Relaxed structures from a DFT study of MeOH adsorbed on β-Si3N4(10-10) with 4.5 NH2 and 4.5 NH per nm²

They can include metastable forms and reference structures, such as a clean host or a free molecule. Learned potentials proposed many of the starting structures, and made any amorphous part.

A slab (CH34N54OSi36), relaxed in r2SCAN+rVV10 with the first 48 atoms held:
126
Lattice="11.5584 0 0 -1.5723 11.451 0 0 0 26" pbc="T T F"
H 10.957 0.417 5
H 8.768 2.325 5
H 6.58 4.234 5
H 4.391 6.143 5
H 2.203 8.051 5
H 0.014 9.96 5
H 4.838 0.961 6.159
H 2.649 2.869 6.159
H 0.461 4.778 6.159
H 9.831 6.686 6.159
H 7.642 8.595 6.159
H 5.454 10.504 6.159
Si 10.872 0.317 6.477
Si 8.683 2.225 6.477
Si 6.495 4.134 6.477
Si 4.306 6.042 6.477
Si 2.118 7.951 6.477
Si -0.071 9.859 6.477
N 5.232 0.477 6.955
N 9.247 0.663 6.975
N 3.044 2.386 6.955
N 7.058 2.571 6.975
N 0.855 4.294 6.955
N 4.87 4.48 6.975
N 10.225 6.203 6.955
N 2.681 6.388 6.975
N 8.037 8.111 6.955
N 0.493 8.297 6.975
N 5.848 10.02 6.955
N 9.863 10.205 6.975
N 0.355 1.511 7.179
N 9.725 3.42 7.179
N 7.536 5.328 7.179
N 5.348 7.237 7.179
N 3.159 9.145 7.179
N 0.971 11.054 7.179
Si 1.998 1.187 7.629
Si -0.191 3.095 7.629
Si 9.18 5.003 7.629
Si 6.991 6.912 7.629
Si 4.803 8.82 7.629
Si 2.614 10.729 7.629
Si 6.138 1.516 7.997
Si 3.95 3.425 7.997
Si 1.761 5.333 7.997
Si -0.427 7.242 7.997
Si 8.943 9.15 7.997
Si 6.754 11.059 7.997
N 7.249 0.596 8.949
N 5.061 2.506 8.948
N 2.874 4.416 8.946
N 0.684 6.324 8.945
N 10.055 8.233 8.943
N 7.869 10.146 8.944
N 2.12 1.265 9.357
N -0.064 3.175 9.358
N 9.31 5.087 9.357
N 7.124 7.001 9.359
N 4.934 8.914 9.358
N 2.729 10.803 9.354
Si 3.233 0.337 10.307
Si 1.049 2.248 10.308
Si 10.42 4.157 10.308
Si 8.231 6.062 10.304
Si 6.035 7.976 10.304
Si 3.847 9.884 10.309
Si 7.362 0.718 10.677
Si 5.176 2.628 10.677
Si 2.989 4.538 10.675
Si 0.802 6.447 10.673
Si 10.179 8.359 10.667
Si 7.979 10.267 10.672
N 0.245 8.022 11.148
N 9.612 9.927 11.142
N 8.997 0.384 11.155
N 6.808 2.291 11.161
N 4.621 4.201 11.156
N 2.429 6.11 11.152
N 4.129 1.416 11.301
N 1.942 3.328 11.307
N -0.247 5.238 11.31
N 5.136 6.928 11.342
N 9.129 7.145 11.312
N 6.982 9.008 11.341
N 4.765 10.946 11.287
N 0.153 1.204 11.364
N 9.52 3.113 11.358
N 7.333 5.022 11.354
N 2.954 8.841 11.361
N 0.766 10.749 11.369
Si 10.085 1.543 11.844
Si 7.894 3.452 11.843
Si 5.705 5.365 11.844
Si 3.514 7.268 11.849
H 7.62 8.383 11.845
Si -0.862 11.081 11.843
Si 1.331 9.176 11.853
H 2.307 2.883 12.139
H 0.138 4.78 12.127
H 9.546 6.664 12.101
H 4.422 1.021 12.184
H 4.851 10.7 12.268
H 6.021 9.224 12.884
N 10.044 1.313 13.557
N 7.853 3.214 13.556
N 5.677 5.135 13.556
N 3.494 7.018 13.553
N 1.294 8.924 13.557
N -0.919 10.818 13.551
O 5.572 9.368 13.752
H 9.149 1.598 13.948
H 6.943 3.458 13.94
H 4.783 5.44 13.937
H 2.571 7.172 13.945
H 9.729 11.044 13.939
H 6.402 5.658 14.036
H 4.144 7.651 14.015
H 0.408 9.191 13.972
H 10.778 1.801 14.056
H 8.553 3.747 14.059
H 2.052 9.359 14.069
H -0.218 11.329 14.075
H 7.189 10.582 14.28
C 6.591 9.749 14.666
H 7.263 8.912 14.894
H 6.11 10.065 15.592

A slab (CH34N54OSi36), relaxed in r2SCAN+rVV10 with the first 48 atoms held:
126
Lattice="11.5584 0 0 -1.5723 11.451 0 0 0 26" pbc="T T F"
H 10.957 0.417 5
H 8.768 2.325 5
H 6.58 4.234 5
H 4.391 6.143 5
H 2.203 8.051 5
H 0.014 9.96 5
H 4.838 0.961 6.159
H 2.649 2.869 6.159
H 0.461 4.778 6.159
H 9.831 6.686 6.159
H 7.642 8.595 6.159
H 5.454 10.504 6.159
Si 10.872 0.317 6.477
Si 8.683 2.225 6.477
Si 6.495 4.134 6.477
Si 4.306 6.042 6.477
Si 2.118 7.951 6.477
Si -0.071 9.859 6.477
N 5.232 0.477 6.955
N 9.247 0.663 6.975
N 3.044 2.386 6.955
N 7.058 2.571 6.975
N 0.855 4.294 6.955
N 4.87 4.48 6.975
N 10.225 6.203 6.955
N 2.681 6.388 6.975
N 8.037 8.111 6.955
N 0.493 8.297 6.975
N 5.848 10.02 6.955
N 9.863 10.205 6.975
N 0.355 1.511 7.179
N 9.725 3.42 7.179
N 7.536 5.328 7.179
N 5.348 7.237 7.179
N 3.159 9.145 7.179
N 0.971 11.054 7.179
Si 1.998 1.187 7.629
Si -0.191 3.095 7.629
Si 9.18 5.003 7.629
Si 6.991 6.912 7.629
Si 4.803 8.82 7.629
Si 2.614 10.729 7.629
Si 6.138 1.516 7.997
Si 3.95 3.425 7.997
Si 1.761 5.333 7.997
Si -0.427 7.242 7.997
Si 8.943 9.15 7.997
Si 6.754 11.059 7.997
N 7.25 0.593 8.941
N 5.062 2.509 8.945
N 2.878 4.42 8.947
N 0.686 6.326 8.944
N 10.056 8.235 8.945
N 7.868 10.141 8.943
N 2.125 1.272 9.361
N -0.065 3.178 9.362
N 9.307 5.085 9.361
N 7.119 6.996 9.358
N 4.931 8.911 9.356
N 2.728 10.804 9.354
Si 3.248 0.352 10.313
Si 1.058 2.262 10.313
Si 10.428 4.171 10.314
Si 8.242 6.083 10.311
Si 6.053 7.995 10.308
Si 3.861 9.897 10.308
Si 7.375 0.729 10.662
Si 5.187 2.636 10.67
Si 3 4.552 10.673
Si 0.812 6.462 10.67
Si 10.182 8.37 10.671
Si 7.996 10.276 10.668
N 9.015 0.405 11.129
N 6.83 2.313 11.124
N 2.448 6.13 11.142
N 0.259 8.038 11.142
N 9.633 9.951 11.142
N 4.636 4.215 11.158
N 4.144 1.431 11.31
N 1.96 3.339 11.311
N -0.223 5.244 11.308
N 9.152 7.149 11.304
N 6.969 9.059 11.287
N 4.76 10.98 11.274
N 0.167 1.23 11.39
N 9.538 3.134 11.392
N 7.348 5.043 11.379
N 5.158 6.956 11.372
N 2.97 8.864 11.381
N 0.783 10.768 11.382
Si 10.088 1.55 11.84
Si 7.902 3.465 11.837
Si 5.716 5.383 11.839
Si 3.527 7.287 11.847
Si 1.338 9.191 11.851
Si -0.847 11.1 11.854
H 2.348 2.873 12.121
H 0.161 4.785 12.125
H 9.515 6.705 12.137
H 4.497 1.024 12.17
H 7.198 8.712 12.206
H 4.704 10.884 12.279
N 10 1.26 13.545
N 7.762 3.202 13.559
N 5.68 5.162 13.564
N 3.467 7.017 13.556
N 1.286 8.927 13.56
N -0.896 10.838 13.564
H 6.628 1.626 13.807
H 9.067 1.283 13.934
H 6.96 3.736 13.909
H 4.752 5.365 13.929
H 2.548 7.247 13.926
H 0.378 9.17 13.946
H 9.758 11.094 13.949
O 5.927 0.966 13.995
H 6.323 5.787 14.04
H 10.612 1.821 14.126
H 8.582 3.466 14.09
H 4.147 7.561 14.075
H 1.995 9.438 14.074
H -0.182 11.346 14.074
H 4.52 2.48 14.306
C 4.962 1.611 14.809
H 4.172 0.888 15.018
H 5.387 1.942 15.764

A slab (CH34N54OSi36), relaxed in r2SCAN+rVV10 with the first 48 atoms held:
126
Lattice="11.5584 0 0 -1.5723 11.451 0 0 0 26" pbc="T T F"
H 10.957 0.417 5
H 8.768 2.325 5
H 6.58 4.234 5
H 4.391 6.143 5
H 2.203 8.051 5
H 0.014 9.96 5
H 4.838 0.961 6.159
H 2.649 2.869 6.159
H 0.461 4.778 6.159
H 9.831 6.686 6.159
H 7.642 8.595 6.159
H 5.454 10.504 6.159
Si 10.872 0.317 6.477
Si 8.683 2.225 6.477
Si 6.495 4.134 6.477
Si 4.306 6.042 6.477
Si 2.118 7.951 6.477
Si -0.071 9.859 6.477
N 5.232 0.477 6.955
N 9.247 0.663 6.975
N 3.044 2.386 6.955
N 7.058 2.571 6.975
N 0.855 4.294 6.955
N 4.87 4.48 6.975
N 10.225 6.203 6.955
N 2.681 6.388 6.975
N 8.037 8.111 6.955
N 0.493 8.297 6.975
N 5.848 10.02 6.955
N 9.863 10.205 6.975
N 0.355 1.511 7.179
N 9.725 3.42 7.179
N 7.536 5.328 7.179
N 5.348 7.237 7.179
N 3.159 9.145 7.179
N 0.971 11.054 7.179
Si 1.998 1.187 7.629
Si -0.191 3.095 7.629
Si 9.18 5.003 7.629
Si 6.991 6.912 7.629
Si 4.803 8.82 7.629
Si 2.614 10.729 7.629
Si 6.138 1.516 7.997
Si 3.95 3.425 7.997
Si 1.761 5.333 7.997
Si -0.427 7.242 7.997
Si 8.943 9.15 7.997
Si 6.754 11.059 7.997
N 5.061 2.506 8.948
N 2.874 4.416 8.946
N 0.684 6.324 8.945
N 10.055 8.233 8.944
N 7.869 10.147 8.945
N 7.249 0.596 8.95
N 2.122 1.266 9.356
N -0.063 3.177 9.357
N 9.31 5.087 9.356
N 7.123 7.001 9.36
N 4.934 8.911 9.358
N 2.729 10.803 9.353
Si 3.233 0.336 10.306
Si 1.049 2.249 10.306
Si 10.42 4.157 10.307
Si 8.23 6.061 10.304
Si 6.035 7.976 10.306
Si 3.845 9.881 10.305
Si 7.361 0.716 10.68
Si 5.175 2.627 10.677
Si 2.989 4.538 10.675
Si 0.801 6.446 10.673
Si 10.178 8.357 10.667
Si 7.979 10.267 10.675
N 0.244 8.02 11.148
N 9.612 9.925 11.145
N 8.995 0.382 11.165
N 6.806 2.288 11.162
N 4.62 4.2 11.156
N 2.429 6.109 11.151
N 4.128 1.415 11.302
N 1.942 3.327 11.307
N -0.248 5.237 11.31
N 5.136 6.929 11.345
N 9.127 7.144 11.312
N 6.981 9.009 11.344
N 4.76 10.944 11.285
N 0.152 1.202 11.357
N 9.518 3.112 11.354
N 7.332 5.02 11.354
N 2.953 8.838 11.357
N 0.766 10.747 11.364
Si 10.087 1.545 11.844
Si 7.893 3.45 11.843
Si 5.705 5.363 11.845
Si 3.513 7.266 11.85
H 7.618 8.383 11.848
Si -0.861 11.081 11.841
Si 1.331 9.175 11.85
H 2.312 2.878 12.135
H 0.138 4.778 12.126
H 9.54 6.667 12.105
H 4.428 1.014 12.179
H 4.848 10.66 12.255
H 6.037 9.222 12.906
N 10.073 1.332 13.559
N 7.853 3.207 13.555
N 5.678 5.13 13.556
N 3.487 7.01 13.552
N 1.295 8.925 13.555
N -0.91 10.827 13.55
O 5.544 9.339 13.754
H 6.945 3.457 13.938
H 4.778 5.421 13.935
H 2.563 7.162 13.941
H 9.746 11.082 13.941
H 9.184 1.607 13.967
H 10.813 1.835 14.035
H 6.391 5.667 14.038
H 4.138 7.633 14.027
H 0.411 9.193 13.974
H 8.555 3.738 14.058
H 2.057 9.353 14.066
H -0.193 11.329 14.062
H 6.059 11.33 14.14
H 7.324 10.144 14.5
C 6.243 10.314 14.513
H 5.89 10.255 15.544
